First-principles data

GdPtCrO6 (space group P-31c); HSE; calculated energy band gap: 0.73 eV